First-principles data

crystal, symmetry, system, theory, work function [eV]
PtRh2V3(110), P4/mmm, 5.7 Å thin film, optB88-vdW, 4.87
Al4Cu3Ir4Mo(100), C2, 8.1 Å thin film, DFT-HSE06, 4.69